First-principles data

- intermetallic CrNi<sub>5</sub> [P-62m, hexagonal]: SevenNet-l3i5 (machine-learned potential) V/N 11 Å^3/atom
- Ga<sub>2</sub>Al<sub>3</sub>P<sub>4</sub>As [Imm2, orthorhombic]: PET-OMat-S+D3(BJ) (machine-learned potential) V/N 21 Å^3/atom